compound, space group, system, method, remark, result
clean β-Si₃N₄(0001) slab, -, "surface Si atom (bonded to 3 N, and to Ru of the adsorbate; 0.2 Å below the adsorbate-free surface's top heavy atom) beside intact adsorbed RuCp2, coverage 0.67 per nm²", r²SCAN ΔSCF on r²SCAN+rVV10 geometries, "its lab check passed, but had no case like this; the surface is metastable, as it has a lower form; partly dissociated, with a bond stretched by over 18%", BE(Si 2p3/2) relative to E_vac of the surface prior to adsorption (single-line experimental calibration) 106.37 eV; silicon 2p3/2 core-electron binding energy shift (ΔCEBE) from the same level in the substrate -0.44 eV; Si 2p3/2 initial-state shift vs. the substrate line -0.03 eV; ΔBE_final(Si 2p3/2) vs. substrate peak -0.41 eV
rutile TiO₂, P4₂/mnm, "substitutional technetium on the titanium site, charge +1, spin 1, about C2 symmetry, nucleus: Tc with 6 O at 1.85 to 2.04 Å, part of the defect and with the most spin", HSE06, "transition-metal guests' couplings missed their lab check; the orbital term is left out, and may be large", smallest-magnitude principal value of the ⁹⁹Tc hyperfine tensor -200 MHz; ⁹⁹Tc hyperfine A-tensor eigenvalue with the middle absolute value -392 MHz; ⁹⁹Tc principal hyperfine coupling constant of largest magnitude -401 MHz; core-polarization correction to a_iso(⁹⁹Tc) -81.1 MHz
the reaction Ir(Me-amd)(CO)2* → Ir(Me-amd)(CO)* + CO* on Ir(111) precovered with 15.5 Zn per nm², -, "1.61 nm² cell, Me-amd: N,N'-dimethylacetamidinate", optB88-vdW//rev-vdW-DF2, the same calculation in rev-vdW-DF2 missed its lab check on clean surfaces' barriers, "E_a from the adsorbed reactant 1.13 eV; transition-state energy referenced to the vapor-phase reactant -0.29 eV; transition-state energy relative to that on the clean surface, both referenced to the gas phase 2.92 eV"
substitutional Al on the Ru site at the Σ3 (111)[11̄0] symmetric tilt grain boundary of CsCl-type RuAl, -, "substituting for Ru 1.2 Å from the boundary plane, one antisite atom per 0.62 nm²", r2SCAN, not checked against measurements, E_seg vs. substitutional solute in bulk RuAl (E_seg < 0: segregation favored) -0.40 eV
cubic Cu, Fm3̄m, "cleavage fracture on a (100) plane decorated with Cd_Cu substitutional defects, 3.92 Cd per nm² or 1 per 4 primitive cells of the plane, neutral cell, cut between atomic planes 1.79 Å apart", r²SCAN+rVV10 on r²SCAN geometries, the same calculation in r2SCAN missed its lab check, "change in relaxed work of separation per Cd atom (bulk-to-surface segregation energy, negative if embrittling) -1.09 eV; change in relaxed work of separation ΔW_sep/W_sep,0 relative to the pure crystal -16.8 %"
the gas-phase reaction AuMe3(NCMe) → AuMe3 + MeCN, -, NCMe: acetonitrile, a collision-limit estimate on r²SCAN-D4//PBE0-D3(BJ), not checked against measurements, common logarithm of an upper bound on the high-pressure-limit rate constant in s⁻¹ at 200 °C 8.1; common logarithm of an upper bound on the high-pressure-limit rate constant in s⁻¹ at 300 °C 9.8; common logarithm of an upper bound on the high-pressure-limit rate constant in s⁻¹ at 400 °C 10.9
the reaction Zn(Me-amd)(C2H5)* → Zn(C2H5)* + Me-amd* on Ni(111), -, "Me-amd: N,N'-dimethylacetamidinate", rev-vdW-DF2, this method puts whole depositions too far uphill, energy of reaction with all species adsorbed separately -0.31 eV
monoclinic ZrO2, P21/c, "Si on Zr's site next to Sr on Zr's site, charge -2, C1 symmetry", PBEsol at r²SCAN's lattice, the structure may be metastable in r2SCAN, mean separation of the defect's silicon atom from 4 neighbouring oxygen atoms 1.655 Å
amorphous InGaO_x (In/Ga = 3/1), -, "O atom (neighbours In at 2.02 Å (which has 4 O), In at 2.10 Å (5 O), In at 2.12 Å (6 O); 3.16 Å from the defect) at an O vacancy (charge +2; the missing O was bonded to 2 In and 1 Ga; nearest metals Ga at 2.1 Å, In at 2.5 Å, In at 2.7 Å, In at 3.1 Å and In at 3.2 Å), 1 eV broadening, energy scale calibrated to ZnO's measured peak", LAK with a full core hole on r²SCAN geometries, not checked against measurements; a learned potential made the glass, O K-edge absorption cross section at the 1st of 4 peaks 0.73 Mb; peak absorption cross section at the oxygen K edge (2nd peak out of 4) 0.70 Mb; O K-edge absorption cross section at the 3rd of 4 peaks 0.78 Mb; O K-edge absorption cross section at the 4th of 4 peaks 0.38 Mb
amorphous InGaO_x (In/Ga = 1/5), -, "Ga atom (bonded to 4 O; 3.49 Å from the defect) at an O vacancy (charge 0; the missing O was bonded to 3 Ga; nearest metals Ga at 1.4 Å, Ga at 1.8 Å, Ga at 2.2 Å, Ga at 3.4 Å and Ga at 3.4 Å)", HSE06 on r²SCAN geometries, such values missed their lab check; a learned potential made the glass, ⁷¹Ga quadrupolar coupling constant C_Q 20.2 MHz
luzonite Ga3AlAs4, P-43m, "interstitial N, an ordered alloy", HSE06, a lower state may be missing; this method missed its lab check on levels, zero-phonon line energy E_ZPL for capture of an electron by the defect with charge 0 0.86 eV; lattice relaxation energy for electron capture by the 0 charge state 0.54 eV; mean energy of the phonons coupled to electron capture by a center of charge 0 29 meV; lower limit on the Huang–Rhys factor for electron capture by a center of charge 0 18.5; classical nonradiative multiphonon (NMP) barrier for electron capture in charge state 0 0.05 eV
rhombohedral LaAlO₃, -, substitutional palladium on the lanthanum site, r²SCAN with HSE06 band edges, less sure for a partly filled d or f shell; r2SCAN misplaces the host's 4f levels; the host's gap may be too narrow, (+/0) donor level above the valence band 1.02 eV; (+/0) donor level below the conduction band 4.30 eV; (0/−) acceptor level above the valence band 1.89 eV; (0/−) acceptor level below the conduction band 3.43 eV; (−/2−) double acceptor level above the valence band 2.57 eV; (−/2−) double acceptor level below the conduction band 2.75 eV
m-HfO₂, -, "substitutional silicon on the hafnium site adjacent to an interstitial nitrogen atom, charge +2, spin 1/2, about C1 symmetry, nucleus: Si with 4 O at 1.64 to 1.85 Å and 1 N at 1.78 Å, part of the defect, 1.78 Å from the atom with the most spin", DD-PBE0 on HSE06 geometries, -, ∫(ρ↑ − ρ↓) dV over the atom's Voronoi cell 0.006 electrons
amorphous InGaZnO_x (In/Ga/Zn molar ratio 1/4/1), -, "O atom (neighbours Ga at 1.81 Å (which has 4 O), Zn at 1.98 Å (4 O), In at 2.08 Å (5 O)), defect-free, quenched sample 4", r²SCAN ΔSCF, not checked against measurements; a learned potential made the glass, ΔBE(O 1s) relative to the O mean in the defect-free film -0.10 eV
"the aqueous cleavage of the Si-O bond of Si(OH)-O at a corner of the cube Si8O12, whose other corners bear H (a cluster model of SiO2) by acid hydrolysis with H3O⁺", -, "3 further explicit waters, etchant at 1 mol/L, associative path", PBE0-D3(BJ)/SMD//B3LYP-D4, "this method missed its lab check; probably too high, as the hydronium must stay beside the bond", "ΔG‡(25 °C, largest rise from reactants or any earlier minimum) 100.8 kJ mol⁻¹; per-bond log10 TST rate (rate in s⁻¹) for 1 M etchant at T = 25 °C -4.9"
single Co adatom on Ta(110) with Mn in a quarter of its top layer, -, -, PBEsol, "the adatom is partly embedded, or the surface buckles under it; functionals disagree on its spin; the clean slab's structure differs between functionals; the added element's arrangement is assumed", energy change when the adatom swaps with a surface atom 0.033 eV